First-principles data

- orthorhombic HfZrTi2O8 (No. 25): PBEsol formation energy -3.2 eV/atom
- monoclinic Bi2TiWO8 (No. 5): WC (remark: doubtful: it includes the strain energy of another functional's geometry) formation energy -2.1 eV/atom
- orthorhombic Ba2SnTiO6 (No. 25): revPBE formation energy -2.5 eV/atom
- rhombohedral La2ScAlO6 (No. 148): r2SCAN (remark: doubtful: it includes the strain energy of another functional's geometry) formation energy -3.8 eV/atom
- trigonal ScGe2SbTe5 (No. 156): PBE+rVV10L (remark: doubtful: it includes the strain energy of another functional's geometry) formation energy -0.4 eV/atom
- monoclinic Ni3Sn2In2 (No. 12): PBEsol formation energy -0.2 eV/atom
- tetragonal Y2Sc3N5 (No. 139): PBE formation energy -1.9 eV/atom
- trigonal SiGe (No. 156): LDA formation energy 0.0 eV/atom
- monoclinic Pb8S2Se5Te (No. 6): rev-vdW-DF2 formation energy -0.6 eV/atom
- BiGe2SbTe5 (P3m1): PET-OMat-S (machine-learned potential) (remark: doubtful: it includes the strain energy of another functional's geometry) formation energy -0.1 eV/atom
- TiCuAs (P63/mmc): vdW-DF (remark: doubtful: it includes the strain energy of another functional's geometry) formation energy -0.2 eV/atom
- MnCoAs4 (P2/m): SevenNet-0 (machine-learned potential) formation energy -0.3 eV/atom
- orthorhombic BaSrRu2O6 (No. 38): PBEsol formation energy -1.8 eV/atom
- tetragonal Fe2Co3Ag3 (No. 99): PBEsol formation energy 0.2 eV/atom
- rhombohedral nickel selenide (No. 160): SevenNet-0 (machine-learned potential) (remark: doubtful: it includes the strain energy of another functional's geometry) formation energy -0.3 eV/atom; vs experiment: NiSe (phase not stated): formation enthalpy = -14.1 kcal/mol (298 K)
- YSc2InN4 (I-4m2): PET-OMat-S (machine-learned potential) formation energy -1.3 eV/atom